Relaxed structures from a DFT study of these cases:
- interstitial O in Zr2Si (I4/mcm)
- interstitial O next to a vacancy of Zr in Zr2Si (I4/mcm)
- off-center O on Si's site in Zr2Si (I4/mcm)

They can include metastable forms and reference structures, such as a clean host or a free molecule. Learned potentials proposed many of the starting structures, and made any amorphous part.

A periodic cell (OSi64Zr128), relaxed in r2SCAN:
193
Lattice="-13.2533 0 -10.6049 0 13.2533 -10.6049 0 -13.2533 -10.6049" pbc="T T T"
Zr -12.155 -2.215 -29.123
Si -13.251 0.018 -27.837
Zr -12.207 -4.359 -26.54
Zr -10.974 -1.034 -26.5
Zr -8.891 1.049 -26.512
Zr -12.206 2.276 -26.508
Si -9.937 -3.315 -25.184
Si -6.627 0.002 -25.187
Si -9.938 3.313 -25.187
Zr -10.985 -5.582 -23.861
Zr -12.208 -2.268 -23.862
Zr -5.589 -2.266 -23.866
Zr -8.894 -1.045 -23.861
Zr -10.985 1.046 -23.861
Zr -7.672 2.268 -23.862
Zr -12.206 4.351 -23.866
Si -9.942 -3.314 -22.539
Si -6.631 0.002 -22.537
Si -9.938 3.309 -22.537
Si -13.251 6.609 -22.537
Zr -12.155 8.841 -21.25
Zr -12.205 -10.977 -21.211
Zr -10.986 -7.668 -21.211
Zr -8.898 -5.581 -21.211
Zr -12.209 -4.357 -21.212
Zr -5.59 -4.361 -21.211
Zr -7.676 -2.267 -21.211
Zr -10.987 -1.047 -21.209
Zr -4.375 -1.039 -21.214
Zr -8.898 1.042 -21.211
Zr -2.274 1.061 -21.214
Zr -12.207 2.264 -21.211
Zr -5.584 2.271 -21.212
Zr -7.669 4.356 -21.212
Zr -10.979 5.565 -21.214
Zr -8.879 7.666 -21.214
Si -9.938 -9.933 -19.883
Si -6.633 -6.628 -19.883
Si -9.942 -3.313 -19.884
Si -3.341 -3.313 -19.884
Si -6.633 0.002 -19.885
Si 0 0.028 -19.884
Si -9.938 3.307 -19.885
Si -3.315 3.32 -19.885
Si -6.62 6.625 -19.885
Si -9.912 9.94 -19.884
Zr -10.979 -12.192 -18.554
Zr -7.669 -10.983 -18.556
Zr -12.207 -8.891 -18.558
Zr -5.584 -8.897 -18.556
Zr -8.898 -7.668 -18.558
Zr -10.987 -5.58 -18.559
Zr -4.375 -5.588 -18.554
Zr -7.676 -4.36 -18.558
Zr -12.209 -2.269 -18.556
Zr -5.59 -2.265 -18.557
Zr -8.898 -1.046 -18.557
Zr -10.986 1.042 -18.557
Zr -4.371 1.057 -18.562
Zr -7.672 2.268 -18.558
Zr -1.048 2.276 -18.557
Zr -12.205 4.35 -18.557
Zr -5.581 4.359 -18.558
Zr -8.883 5.569 -18.562
Zr -7.664 8.892 -18.557
Zr -1.099 -4.412 -18.518
Zr -2.312 -1.001 -18.531
Zr -10.941 7.628 -18.531
Si -9.938 -9.936 -17.231
Si -6.631 -6.629 -17.231
Si -9.942 -3.313 -17.23
Si -3.331 -3.315 -17.232
Si -6.63 0.002 -17.231
Si -9.938 3.31 -17.231
Si -3.315 3.317 -17.231
Si -6.623 6.625 -17.231
Si -9.922 9.942 -17.232
Zr -5.582 -10.985 -15.907
Zr -7.672 -8.895 -15.907
Zr -10.985 -7.673 -15.908
Zr -4.362 -7.676 -15.907
Zr -8.894 -5.581 -15.908
Zr -2.28 -5.593 -15.895
Zr -12.208 -4.358 -15.907
Zr -5.589 -4.361 -15.903
Zr -7.672 -2.267 -15.909
Zr -1.046 -2.267 -15.935
Zr -10.985 -1.045 -15.907
Zr -4.361 -1.046 -15.908
Zr -8.896 1.044 -15.905
Zr -2.268 1.047 -15.908
Zr -12.207 2.268 -15.909
Zr -5.582 2.269 -15.906
Zr -7.671 4.358 -15.906
Zr -1.046 4.359 -15.909
Zr -10.986 5.579 -15.908
Zr -4.358 5.582 -15.905
Zr -8.893 7.672 -15.908
Zr -2.269 7.671 -15.907
Zr -5.581 8.894 -15.909
Zr -7.664 10.987 -15.903
Si -3.315 -9.94 -14.582
Si -6.627 -6.629 -14.582
Si 0.001 -6.629 -14.579
Si -9.937 -3.312 -14.585
Si -3.316 -3.312 -14.579
Si -6.627 0 -14.582
Si -0.001 0.002 -14.579
Si -9.94 3.313 -14.582
Si -3.314 3.313 -14.582
Si -6.627 6.626 -14.582
Si -0.001 6.624 -14.585
Si -3.316 9.939 -14.585
Zr -4.362 -12.204 -13.257
Zr -1.047 -10.978 -13.261
Zr -5.582 -8.895 -13.257
Zr -8.891 -7.676 -13.257
Zr -2.268 -7.673 -13.256
Zr -10.974 -5.593 -13.269
Zr -4.359 -5.581 -13.256
Zr -7.664 -4.361 -13.261
Zr -1.045 -4.358 -13.257
Zr -5.581 -2.267 -13.254
Zr -8.893 -1.046 -13.256
Zr -2.269 -1.045 -13.256
Zr -10.986 1.047 -13.256
Zr -4.358 1.044 -13.259
Zr -7.671 2.269 -13.257
Zr -1.046 2.268 -13.254
Zr -12.207 4.359 -13.254
Zr -5.582 4.358 -13.257
Zr -8.896 5.582 -13.259
Zr -2.268 5.579 -13.256
Zr -4.361 7.672 -13.256
Zr -7.672 8.894 -13.254
Zr -12.207 -2.267 -13.229
Zr -1.046 8.894 -13.229
Si -3.315 -9.936 -11.932
Si -6.622 -6.629 -11.932
Si 0 -6.625 -11.934
Si -9.922 -3.315 -11.932
Si -3.311 -3.313 -11.934
Si -6.623 0.002 -11.933
Si 0 -0.002 -11.934
Si -9.938 3.317 -11.933
Si -3.315 3.31 -11.933
Si -6.63 6.625 -11.933
Si -3.331 9.942 -11.932
Zr -1.046 -8.891 -10.606
Zr -4.355 -7.668 -10.606
Zr -2.266 -5.58 -10.605
Zr -5.577 -4.36 -10.606
Zr -7.664 -2.265 -10.607
Zr -1.044 -2.269 -10.607
Zr -10.941 -1.001 -10.632
Zr -4.355 -1.046 -10.606
Zr -2.267 1.042 -10.606
Zr -8.883 1.057 -10.602
Zr -5.581 2.268 -10.605
Zr -7.672 4.359 -10.605
Zr -1.048 4.35 -10.607
Zr -4.371 5.569 -10.602
Zr -2.312 7.628 -10.632
Zr -1.099 11.039 -10.645
Si 0 -6.624 -9.279
Si -3.311 -3.313 -9.279
Si -6.62 0.002 -9.278
Si 0 -0.002 -9.279
Si -3.315 3.307 -9.278
Si 0 6.598 -9.279
O 0 9.94 -9.279
Zr -2.267 -7.668 -7.952
Zr -4.355 -5.581 -7.952
Zr -1.044 -4.357 -7.951
Zr -5.577 -2.267 -7.953
Zr -2.266 -1.047 -7.954
Zr -4.355 1.042 -7.953
Zr -1.046 2.264 -7.953
Zr -8.879 -1.039 -7.949
Zr -2.274 5.565 -7.949
Si 0 -6.625 -6.625
Si -3.311 -3.314 -6.625
Si -6.622 0.002 -6.627
Si 0 -0.002 -6.625
Si -3.315 3.309 -6.627
Si -0.002 6.609 -6.627
Zr -1.045 -2.268 -5.302
Zr -4.359 -1.045 -5.303
Zr -2.268 1.046 -5.303
Zr -1.047 4.351 -5.298
Si 0.001 0.002 -3.98
Zr -2.28 -1.034 -2.664
Si -0.002 0.018 -1.327

A periodic cell (OSi64Zr127), relaxed in r2SCAN:
192
Lattice="-13.2533 0 -10.6049 0 13.2533 -10.6049 0 -13.2533 -10.6049" pbc="T T T"
Zr -12.207 -4.358 -26.511
Zr -10.985 -1.045 -26.515
Zr -8.898 1.042 -26.518
Zr -12.21 2.271 -26.512
Si -13.252 -6.625 -25.189
Si -9.939 -3.314 -25.189
Si -6.632 0.001 -25.19
Si -9.939 3.308 -25.19
Si -13.252 6.652 -25.168
Zr -10.984 -5.581 -23.862
Zr -12.206 -2.266 -23.863
Zr -8.897 -1.047 -23.863
Zr -10.987 1.043 -23.863
Zr -7.674 2.266 -23.861
Zr -12.202 4.372 -23.863
O -13.069 10.125 -22.551
Si -13.251 -6.625 -22.538
Si -9.939 -3.314 -22.536
Si -6.634 0.001 -22.534
Si -9.939 3.306 -22.534
Si -13.251 6.639 -22.542
Zr -12.212 -10.97 -21.208
Zr -10.985 -7.675 -21.213
Zr -8.893 -5.582 -21.212
Zr -12.207 -4.358 -21.215
Zr -5.572 -4.36 -21.212
Zr -7.67 -2.27 -21.21
Zr -10.987 -1.047 -21.207
Zr -4.374 -1.039 -21.205
Zr -8.901 1.039 -21.206
Zr -2.287 1.067 -21.199
Zr -12.21 2.27 -21.21
Zr -5.586 2.269 -21.204
Zr -7.671 4.354 -21.204
Zr -10.979 5.566 -21.205
Zr -8.873 7.653 -21.199
Zr -12.153 8.863 -21.176
Si -9.939 -9.944 -19.888
Si -13.25 -6.625 -19.886
Si -6.624 -6.627 -19.887
Si -9.938 -3.316 -19.883
Si -3.318 -3.304 -19.881
Si -6.636 -0.002 -19.879
Si -0.013 0.018 -19.885
Si -9.942 3.304 -19.879
Si -3.319 3.322 -19.876
Si -13.244 6.622 -19.881
Si -6.618 6.621 -19.876
Si -9.922 9.927 -19.885
Zr -10.992 -12.22 -18.58
Zr -12.208 -8.893 -18.559
Zr -8.891 -7.679 -18.561
Zr -10.98 -5.584 -18.56
Zr -4.356 -5.577 -18.561
Zr -7.669 -4.362 -18.562
Zr -5.587 -2.267 -18.553
Zr -4.37 1.052 -18.55
Zr -7.677 2.263 -18.55
Zr -1.049 2.282 -18.552
Zr -12.207 4.353 -18.553
Zr -5.583 4.357 -18.551
Zr -8.888 5.57 -18.55
Zr -7.658 8.891 -18.552
Zr -12.201 10.992 -18.587
Zr -12.207 -2.267 -18.541
Zr -8.904 -1.052 -18.544
Zr -2.284 -1.03 -18.544
Zr -10.992 1.036 -18.544
Zr -10.97 7.656 -18.544
Si -9.944 -9.945 -17.237
Si -13.25 -6.624 -17.242
Si -6.625 -6.629 -17.237
Si -9.933 -3.323 -17.238
Si -3.313 -3.312 -17.23
Si -6.637 -0.003 -17.222
Si -0.003 0.005 -17.231
Si -9.943 3.303 -17.222
Si -3.314 3.319 -17.226
Si -6.621 6.626 -17.226
Si -9.935 9.937 -17.231
Zr -12.206 -4.378 -15.958
Zr -5.587 -10.985 -15.913
Zr -7.671 -8.9 -15.913
Zr -10.985 -7.672 -15.905
Zr -4.357 -7.67 -15.914
Zr -8.891 -5.59 -15.906
Zr -2.267 -5.58 -15.907
Zr -5.579 -4.362 -15.907
Zr -7.682 -2.276 -15.899
Zr -1.044 -2.267 -15.906
Zr -11.02 -1.08 -15.883
Zr -4.363 -1.045 -15.905
Zr -8.916 1.024 -15.894
Zr -2.269 1.051 -15.904
Zr -12.216 2.258 -15.899
Zr -5.583 2.268 -15.903
Zr -7.672 4.357 -15.903
Zr -1.045 4.367 -15.904
Zr -10.985 5.577 -15.905
Zr -4.349 5.591 -15.901
Zr -8.889 7.671 -15.904
Zr -2.253 7.687 -15.91
Zr -5.573 8.895 -15.904
Zr -7.669 10.983 -15.907
Si -3.321 -9.934 -14.589
Si -6.62 -6.634 -14.589
Si -9.965 -3.328 -14.554
Si -3.312 -3.312 -14.584
Si -6.628 -0.001 -14.583
Si -0.001 0.001 -14.584
Si -9.941 3.312 -14.583
Si -3.312 3.318 -14.579
Si -6.622 6.627 -14.579
Si -3.288 9.941 -14.563
Zr -4.376 -12.189 -13.253
Zr -1.06 -10.972 -13.265
Zr -5.584 -8.897 -13.258
Zr -8.876 -7.69 -13.253
Zr -2.268 -7.668 -13.259
Zr -10.943 -5.619 -13.273
Zr -4.355 -5.581 -13.259
Zr -7.659 -4.373 -13.265
Zr -1.044 -4.357 -13.259
Zr -5.582 -2.268 -13.257
Zr -8.871 -1.055 -13.254
Zr -2.267 -1.044 -13.257
Zr -4.358 1.047 -13.257
Zr -10.995 1.069 -13.254
Zr -7.679 2.261 -13.255
Zr -1.043 2.273 -13.256
Zr -12.208 4.358 -13.257
Zr -5.583 4.357 -13.258
Zr -8.893 5.582 -13.257
Zr -2.263 5.583 -13.258
Zr -4.357 7.677 -13.258
Zr -7.667 8.897 -13.256
Zr -5.568 10.991 -13.258
Zr -0.924 9.016 -13.235
Si -3.321 -9.93 -11.929
Si -6.616 -6.635 -11.929
Si -9.853 -3.34 -11.934
Si -3.311 -3.311 -11.933
Si -6.624 0.001 -11.93
Si 0 0.001 -11.931
Si -9.939 3.316 -11.93
Si -3.312 3.315 -11.934
Si -6.625 6.628 -11.934
Si -3.301 9.943 -11.937
Zr -1.052 -8.886 -10.605
Zr -4.354 -7.668 -10.601
Zr -2.267 -5.58 -10.608
Zr -5.573 -4.365 -10.605
Zr -7.657 -2.272 -10.603
Zr -1.045 -2.267 -10.61
Zr -11.032 -1.092 -10.647
Zr -4.361 -1.045 -10.608
Zr -8.906 1.034 -10.616
Zr -2.269 1.047 -10.608
Zr -5.581 2.268 -10.606
Zr -7.672 4.359 -10.606
Zr -1.047 4.368 -10.607
Zr -4.359 5.581 -10.612
Zr -2.286 7.654 -10.59
Zr -1.077 11.041 -10.571
Si -3.312 -3.311 -9.281
Si -6.63 0.001 -9.283
Si -0.003 0.002 -9.278
Si -3.314 3.316 -9.282
Zr -2.267 -7.668 -7.952
Zr -4.355 -5.581 -7.952
Zr -1.047 -4.36 -7.957
Zr -5.579 -2.268 -7.954
Zr -8.907 -1.052 -7.975
Zr -2.271 -1.04 -7.955
Zr -4.365 1.049 -7.956
Zr -7.676 2.264 -7.959
Zr -1.049 2.27 -7.957
Zr -5.584 4.356 -7.958
Zr -2.264 5.584 -7.956
Zr -1.042 8.898 -7.978
Si -3.311 -3.31 -6.638
Si -6.632 -0.004 -6.632
Si -0.009 0.007 -6.633
Si -3.316 3.315 -6.632
Si 0.001 6.627 -6.626
Zr -1.065 -2.266 -5.353
Zr -4.358 -1.045 -5.301
Zr -2.277 1.048 -5.301
Zr -1.049 4.361 -5.302
Si -0.015 -0.025 -3.949
Zr -2.306 -1.003 -2.668
Si -0.027 0.087 -1.329

A periodic cell (OSi63Zr128), relaxed in r2SCAN:
192
Lattice="-13.2533 0 -10.6049 0 13.2533 -10.6049 0 -13.2533 -10.6049" pbc="T T T"
Zr -12.209 -4.353 -26.514
Zr -10.985 -1.041 -26.507
Zr -8.888 1.045 -26.507
Zr -12.209 2.268 -26.501
Si -9.938 -3.311 -25.187
Si -6.616 -0.001 -25.183
Si -9.935 3.314 -25.184
Zr -12.202 -8.856 -23.873
Zr -10.985 -5.577 -23.863
Zr -12.206 -2.268 -23.86
Zr -8.887 -1.045 -23.86
Zr -10.981 1.046 -23.863
Zr -7.661 2.267 -23.859
Zr -12.206 4.36 -23.861
Si -13.252 -6.615 -22.532
Si -9.937 -3.312 -22.536
Si -6.614 -0.003 -22.534
Si -9.936 3.314 -22.535
Zr -12.213 -10.987 -21.178
Zr -10.986 -7.667 -21.204
Zr -8.893 -5.581 -21.209
Zr -12.205 -4.353 -21.208
Zr -5.584 -4.363 -21.212
Zr -7.667 -2.27 -21.211
Zr -10.979 -1.045 -21.21
Zr -4.333 -1.038 -21.209
Zr -8.886 1.046 -21.211
Zr -2.206 1.044 -21.192
Zr -12.206 2.272 -21.21
Zr -5.56 2.261 -21.215
Zr -7.667 4.355 -21.212
Zr -10.984 5.584 -21.211
Zr -8.897 7.679 -21.213
Zr -12.225 8.907 -21.215
Si -9.934 -9.934 -19.871
Si -13.251 -6.619 -19.882
Si -6.628 -6.63 -19.883
Si -9.935 -3.313 -19.885
Si -3.323 -3.32 -19.884
Si -6.617 -0.002 -19.887
Si -9.937 3.314 -19.887
Si -3.302 3.306 -19.892
Si -6.627 6.625 -19.889
Si -9.952 9.955 -19.902
Si -0.018 -0.025 -19.746
Zr -10.981 -12.205 -18.566
Zr -12.202 -8.884 -18.553
Zr -8.893 -7.671 -18.554
Zr -10.983 -5.58 -18.559
Zr -4.361 -5.584 -18.557
Zr -7.67 -4.361 -18.556
Zr -1.056 -4.357 -18.564
Zr -12.209 -2.269 -18.571
Zr -5.581 -2.268 -18.555
Zr -2.29 -1.054 -18.553
Zr -8.89 -1.044 -18.563
Zr -10.984 1.042 -18.566
Zr -4.351 1.048 -18.565
Zr -7.669 2.268 -18.56
Zr -1.043 2.282 -18.552
Zr -12.208 4.364 -18.564
Zr -5.576 4.355 -18.565
Zr -8.896 5.584 -18.563
Zr -10.988 7.681 -18.563
Zr -7.679 8.897 -18.566
Zr -12.203 10.973 -18.556
Si -9.937 -9.941 -17.225
Si -6.624 -6.63 -17.228
Si -9.939 -3.313 -17.236
Si -3.318 -3.317 -17.225
Si -6.626 0.003 -17.234
Si -0.004 -0.005 -17.242
Si -9.941 3.315 -17.24
Si -3.313 3.311 -17.228
Si -6.629 6.625 -17.238
Si -9.939 9.945 -17.232
Zr -5.57 -10.99 -15.903
Zr -7.666 -8.898 -15.903
Zr -10.983 -7.67 -15.904
Zr -4.352 -7.681 -15.899
Zr -8.893 -5.58 -15.904
Zr -2.272 -5.583 -15.905
Zr -12.203 -4.358 -15.901
Zr -5.586 -4.36 -15.903
Zr -7.676 -2.265 -15.907
Zr -1.047 -2.268 -15.896
Zr -10.969 -1.045 -15.907
Zr -4.364 -1.045 -15.902
Zr -2.269 1.042 -15.898
Zr -8.898 1.052 -15.907
Zr -12.21 2.279 -15.913
Zr -5.584 2.268 -15.906
Zr -7.675 4.357 -15.908
Zr -1.044 4.36 -15.905
Zr -10.987 5.586 -15.912
Zr -4.362 5.58 -15.909
Zr -8.895 7.674 -15.911
Zr -2.269 7.672 -15.909
Zr -5.584 8.892 -15.909
Zr -7.67 10.985 -15.908
Si -3.288 -9.954 -14.568
Si -6.624 -6.63 -14.577
Si -0.001 -6.614 -14.587
Si -9.938 -3.313 -14.578
Si -3.319 -3.314 -14.578
Si -6.637 0 -14.577
Si -0.001 -0.001 -14.563
Si -9.947 3.313 -14.582
Si -3.316 3.313 -14.581
Si -6.63 6.625 -14.583
Si -0.001 6.628 -14.583
Si -3.32 9.931 -14.578
Zr -5.565 -8.901 -13.253
Zr -8.893 -7.672 -13.254
Zr -2.258 -7.673 -13.256
Zr -10.989 -5.574 -13.253
Zr -4.358 -5.584 -13.255
Zr -7.678 -4.359 -13.25
Zr -1.048 -4.355 -13.256
Zr -12.212 -2.286 -13.292
Zr -5.589 -2.268 -13.254
Zr -8.92 -1.034 -13.25
Zr -2.273 -1.045 -13.255
Zr -4.366 1.046 -13.256
Zr -11.083 1.075 -13.253
Zr -7.684 2.268 -13.255
Zr -1.046 2.272 -13.255
Zr -5.584 4.357 -13.257
Zr -8.899 5.58 -13.256
Zr -2.27 5.581 -13.256
Zr -4.363 7.668 -13.254
Zr -7.672 8.894 -13.257
Zr -1.042 8.897 -13.258
Zr -5.575 10.984 -13.254
Zr -4.324 -12.226 -13.25
O -12.902 0.885 -12.039
Si -3.279 -9.955 -11.933
Si -6.625 -6.63 -11.93
Si -9.958 -3.296 -11.927
Si -3.318 -3.313 -11.931
Si -6.638 0.002 -11.933
Si 0 0.001 -11.929
Si -9.957 3.311 -11.935
Si -3.316 3.313 -11.931
Si -6.63 6.623 -11.931
Si -0.002 6.627 -11.931
Si -3.311 9.939 -11.931
Zr -1.037 -8.881 -10.6
Zr -4.353 -7.68 -10.61
Zr -2.27 -5.581 -10.606
Zr -5.586 -4.359 -10.606
Zr -7.685 -2.262 -10.611
Zr -1.048 -2.27 -10.606
Zr -11.058 -1.026 -10.62
Zr -4.367 -1.046 -10.606
Zr -8.917 1.04 -10.608
Zr -2.273 1.046 -10.604
Zr -5.587 2.268 -10.604
Zr -7.678 4.355 -10.606
Zr -1.046 4.36 -10.606
Zr -4.361 5.579 -10.604
Zr -2.271 7.672 -10.606
Zr -1.062 10.959 -10.577
Si -3.318 -3.315 -9.282
Si -6.634 0.002 -9.281
Si 0 0 -9.307
Si -3.314 3.313 -9.279
Si -0.001 6.63 -9.281
Zr -2.265 -7.673 -7.952
Zr -4.36 -5.586 -7.958
Zr -1.047 -4.358 -7.956
Zr -5.588 -2.27 -7.958
Zr -8.905 -1.044 -7.961
Zr -2.272 -1.045 -7.965
Zr -4.361 1.043 -7.955
Zr -7.671 2.266 -7.95
Zr -1.041 2.267 -7.959
Zr -5.58 4.356 -7.951
Zr -2.269 5.581 -7.953
Si 0.001 -6.622 -6.625
Si -3.321 -3.316 -6.637
Si -6.626 -0.004 -6.628
Si -0.004 -0.008 -6.625
Si -3.307 3.31 -6.63
Si -0.002 6.632 -6.63
Zr -1.062 -2.296 -5.311
Zr -4.354 -1.054 -5.297
Zr -2.27 1.049 -5.293
Zr -1.044 4.363 -5.299
Si -0.011 -0.033 -4.158
Zr -2.259 -1.071 -2.67
Zr -0.966 2.211 -2.596
